DFT results

We ran LDA (VWN) on Co4GeSi3 [R3, No. 146] (ε_biax = +3% in the (0001) plane) and found that its calculated band gap is 0.00 eV.